Task: estimate the r²SCAN+U result for the (12-1) surface of Mn2O(BO3) [P21/c].
Answer: H2O adsorption energy (ΔE_ads) at a cationic metal or metalloid center -0.95 eV, CO adsorption energy (ΔE_ads) at a cationic metal or metalloid center -0.37 eV and E_ads(CO) − E_ads(H2O) on a metal or metalloid ion 0.58 eV

Task: estimate the r²SCAN result for the (001) surface of SrHfO3 [Pnma] (on: cation) (remark: with the H2O split).
Answer: H2O adsorption energy (ΔE_ads) at a cationic metal or metalloid center -2.30 eV and E_ads(CO) − E_ads(H2O) on a metal or metalloid ion 1.81 eV

Q: What does r²SCAN give for a (100)-oriented Ba2Bi2O5 surface [P2_1/c] (remark: with the H2O split)?
A: The H2O adsorption energy (ΔE_ads) at a cationic metal or metalloid center is -1.50 eV and the E_ads(H2O) − E_ads(NH3) on a metal or metalloid ion is -1.01 eV.

Q: What does r²SCAN+U give for the (010) surface of LuWO4 [P2/c] (remark: with the H2O split)?
A: The H2O adsorption energy (ΔE_ads) at a cationic metal or metalloid center is -1.23 eV and the E_ads(CO) − E_ads(H2O) on a metal or metalloid ion is 0.85 eV.

Task: estimate the r²SCAN+U result for a (001)-oriented ZnCo3Fe8O16 surface [P-4m2].
Answer: H2O adsorption energy (ΔE_ads) at a cationic metal or metalloid center -1.26 eV, NH3 adsorption energy (ΔE_ads) at a cationic metal or metalloid center -1.31 eV and E_ads(H2O) − E_ads(NH3) on a metal or metalloid ion 0.05 eV

Q: What does r²SCAN+U give for a (100)-oriented AlVO3 surface [R-3] (remark: with the H2O split)?
A: The H2O adsorption energy (ΔE_ads) at a cationic metal or metalloid center is -1.43 eV and the E_ads(H2O) − E_ads(NH3) on a metal or metalloid ion is -0.08 eV.

Q: What does r²SCAN+U give for a (110)-oriented Bi2Fe4O9 surface [Pbam] (on: cation) (remark: with the H2O split)?
A: The H2O adsorption energy (ΔE_ads) at a cationic metal or metalloid center is -2.07 eV and the E_ads(H2O) − E_ads(NH3) on a metal or metalloid ion is -0.54 eV.

Task: estimate the r²SCAN+U result for the (110) surface of Mg2VO4 [I41/amd].
Answer: H2O adsorption energy (ΔE_ads) at a cationic metal or metalloid center -0.95 eV, CO adsorption energy (ΔE_ads) at a cationic metal or metalloid center -0.33 eV and E_ads(CO) − E_ads(H2O) on a metal or metalloid ion 0.62 eV

Task: estimate the r²SCAN result for a (0001)-oriented copper(I) phosphate surface [P-3m1].
Answer: H2O adsorption energy (ΔE_ads) at a cationic metal or metalloid center -0.44 eV, NH3 adsorption energy (ΔE_ads) at a cationic metal or metalloid center -0.62 eV and E_ads(H2O) − E_ads(NH3) on a metal or metalloid ion 0.18 eV

Task: estimate the r²SCAN+U result for a (110)-oriented Ge2MoO6 surface [C2/c].
Answer: H2O adsorption energy (ΔE_ads) at a cationic metal or metalloid center -0.56 eV, NH3 adsorption energy (ΔE_ads) at a cationic metal or metalloid center -0.78 eV and E_ads(H2O) − E_ads(NH3) on a metal or metalloid ion 0.22 eV

Task: estimate the r²SCAN result for the (011) surface of α-Cu3V2O8 [P-1].
Answer: H2O adsorption energy (ΔE_ads) at a cationic metal or metalloid center -0.74 eV, CO adsorption energy (ΔE_ads) at a cationic metal or metalloid center -0.72 eV and E_ads(CO) − E_ads(H2O) on a metal or metalloid ion 0.02 eV

Q: What does r²SCAN give for a (100)-oriented tetragonal strontium stannate surface [I4/mcm] (on: cation) (remark: with the H2O split)?
A: The H2O adsorption energy (ΔE_ads) at a cationic metal or metalloid center is -2.31 eV and the E_ads(CO) − E_ads(H2O) on a metal or metalloid ion is 2.04 eV.

Task: estimate the r²SCAN result for the (100) surface of Bi2ZnB2O7 [Pba2] (remark: with the H2O split).
Answer: H2O adsorption energy (ΔE_ads) at a cationic metal or metalloid center -0.76 eV

Task: estimate the r²SCAN result for a (110)-oriented Ca2Fe7O11 surface [C2/m].
Answer: H2O adsorption energy (ΔE_ads) at a cationic metal or metalloid center -1.30 eV, NH3 adsorption energy (ΔE_ads) at a cationic metal or metalloid center -1.13 eV and E_ads(H2O) − E_ads(NH3) on a metal or metalloid ion -0.16 eV

Q: What does r²SCAN+U give for a (31-1)-oriented Ti2VO4 surface [C2/m] (on: cation)?
A: The H2O adsorption energy (ΔE_ads) at a cationic metal or metalloid center is -0.83 eV, the NH3 adsorption energy (ΔE_ads) at a cationic metal or metalloid center is -0.92 eV and the E_ads(H2O) − E_ads(NH3) on a metal or metalloid ion is 0.08 eV.

Q: What does r²SCAN+U give for a (001)-oriented Ba2Mn(AsO4)2 surface [P2_1/c]?
A: The H2O adsorption energy (ΔE_ads) at a cationic metal or metalloid center is -0.89 eV, the NH3 adsorption energy (ΔE_ads) at a cationic metal or metalloid center is -0.71 eV and the E_ads(H2O) − E_ads(NH3) on a metal or metalloid ion is -0.18 eV.

Q: What does r²SCAN+U give for a (010)-oriented YFeW2O8 surface [P-1] (on: cation)?
A: The H2O adsorption energy (ΔE_ads) at a cationic metal or metalloid center is -1.10 eV, the NH3 adsorption energy (ΔE_ads) at a cationic metal or metalloid center is -1.09 eV and the E_ads(H2O) − E_ads(NH3) on a metal or metalloid ion is -0.01 eV.

Q: What does r²SCAN+U give for a (010)-oriented Fe2WO6 surface [Pbcn]?
A: The H2O adsorption energy (ΔE_ads) at a cationic metal or metalloid center is -1.07 eV, the NH3 adsorption energy (ΔE_ads) at a cationic metal or metalloid center is -1.22 eV and the E_ads(H2O) − E_ads(NH3) on a metal or metalloid ion is 0.15 eV.

Task: estimate the r²SCAN+U result for a (11-1)-oriented surface of Ni3Mo2O8(TeO3) [C2/m].
Answer: H2O adsorption energy (ΔE_ads) at a cationic metal or metalloid center -1.27 eV, NH3 adsorption energy (ΔE_ads) at a cationic metal or metalloid center -1.37 eV and E_ads(H2O) − E_ads(NH3) on a metal or metalloid ion 0.09 eV

Task: estimate the r²SCAN+U result for a (010)-oriented In2V2O7 surface [C2/m].
Answer: H2O adsorption energy (ΔE_ads) at a cationic metal or metalloid center -0.63 eV

Q: What does r²SCAN+U give for a (001)-oriented Rb2MnV2O7 surface [P4_2/mnm]?
A: The H2O adsorption energy (ΔE_ads) at a cationic metal or metalloid center is -0.86 eV, the NH3 adsorption energy (ΔE_ads) at a cationic metal or metalloid center is -0.59 eV and the E_ads(H2O) − E_ads(NH3) on a metal or metalloid ion is -0.27 eV.

Q: What does r²SCAN+U give for a (2-1-16)-oriented MgTi3O6 surface [R-3]?
A: The H2O adsorption energy (ΔE_ads) at a cationic metal or metalloid center is -1.45 eV, the NH3 adsorption energy (ΔE_ads) at a cationic metal or metalloid center is -1.37 eV and the E_ads(H2O) − E_ads(NH3) on a metal or metalloid ion is -0.08 eV.

Q: What does r²SCAN+U give for a (112)-oriented Al2V4O9 surface [C2/c]?
A: The H2O adsorption energy (ΔE_ads) at a cationic metal or metalloid center is -1.25 eV, the NH3 adsorption energy (ΔE_ads) at a cationic metal or metalloid center is -1.40 eV and the E_ads(H2O) − E_ads(NH3) on a metal or metalloid ion is 0.15 eV.

Q: What does r²SCAN give for a (013)-oriented Lu2WO6 surface [P2/c] (remark: with the H2O split)?
A: The H2O adsorption energy (ΔE_ads) at a cationic metal or metalloid center is -1.71 eV and the E_ads(H2O) − E_ads(NH3) on a metal or metalloid ion is -0.35 eV.

Task: estimate the r²SCAN+U result for a (110)-oriented thortveitite-type manganese(II) pyrophosphate surface.
Answer: H2O adsorption energy (ΔE_ads) at a cationic metal or metalloid center -0.91 eV, CO adsorption energy (ΔE_ads) at a cationic metal or metalloid center -0.39 eV and E_ads(CO) − E_ads(H2O) on a metal or metalloid ion 0.52 eV

Task: estimate the r²SCAN+U result for a (10-1)-oriented BaV3O8 surface [P2_1/m].
Answer: H2O adsorption energy (ΔE_ads) at a cationic metal or metalloid center -0.81 eV, CO adsorption energy (ΔE_ads) at a cationic metal or metalloid center -0.27 eV and E_ads(CO) − E_ads(H2O) on a metal or metalloid ion 0.54 eV

Task: estimate the r²SCAN+U result for a (10-1)-oriented double perovskite strontium iron tungstate surface (on: cation).
Answer: H2O adsorption energy (ΔE_ads) at a cationic metal or metalloid center -0.92 eV

Task: estimate the r²SCAN result for the (10-10) surface of BaSn3O4 [P-62c].
Answer: H2O adsorption energy (ΔE_ads) at a cationic metal or metalloid center -0.78 eV, NH3 adsorption energy (ΔE_ads) at a cationic metal or metalloid center -0.68 eV and E_ads(H2O) − E_ads(NH3) on a metal or metalloid ion -0.09 eV

Task: estimate the r²SCAN+U result for a (010)-oriented Fe4Ti2O9 surface [Cc] (remark: with the H2O split).
Answer: H2O adsorption energy (ΔE_ads) at a cationic metal or metalloid center -1.86 eV and E_ads(H2O) − E_ads(NH3) on a metal or metalloid ion -0.19 eV

Task: estimate the r²SCAN result for the (10-11) surface of SrBi2O6 [P-31m] (on: cation).
Answer: H2O adsorption energy (ΔE_ads) at a cationic metal or metalloid center -1.11 eV, NH3 adsorption energy (ΔE_ads) at a cationic metal or metalloid center -1.12 eV and E_ads(H2O) − E_ads(NH3) on a metal or metalloid ion 0.00 eV

Task: estimate the r²SCAN result for a (210)-oriented tetragonal perovskite BTO surface.
Answer: H2O adsorption energy (ΔE_ads) at a cationic metal or metalloid center -0.95 eV, NH3 adsorption energy (ΔE_ads) at a cationic metal or metalloid center -0.75 eV and E_ads(H2O) − E_ads(NH3) on a metal or metalloid ion -0.20 eV

Q: What does r²SCAN+U give for a (100)-oriented cobalt chromite spinel surface?
A: The H2O adsorption energy (ΔE_ads) at a cationic metal or metalloid center is -1.67 eV, the NH3 adsorption energy (ΔE_ads) at a cationic metal or metalloid center is -1.67 eV and the E_ads(H2O) − E_ads(NH3) on a metal or metalloid ion is 0.00 eV.